Calculated properties

With r²SCAN, we obtain for the point defect Sn_Bi in Bi₂Fe (space group I4/mcm) (substituted fraction x = 1/16) (remark: doubtful: it includes the strain energy of another functional's geometry) a ΔE_sub of -0.3 eV.
Calculations on Ir substituting for Co in C15 TaCo2 (space group Fd-3m) (1 in 16) with GGA-PBEsol yield a density of states N(E) averaged over approximately EF ± 0.4 eV of 1.382 states/eV per atom, a DOS spin polarization near EF of -11.22 %, a net spin magnetic moment per cell of 4.832 μ_B and a maximum local spin moment of 0.364 μ_B.